Calculated properties

| Crystal | Case | Method | Remark | Infrared intensity (per cell, field normal to the surface) [km/mol] |
|---|---|---|---|---|
| otherwise hydrogen-saturated 2×1 silicon (001) surface | band of the bend of SiH bonded to three Si (4 modes per cell) at the reacting site after the step Cl* + H* → HCl(g) (with one atom from each of two neighbouring top atoms that aren't dimerised (SiH-Cl and SiH-H); each site atom also has an outer H), 2.4 nm² supercell | DFT-PBEsol | not checked against measurements; the product may have lower forms | 0.3 |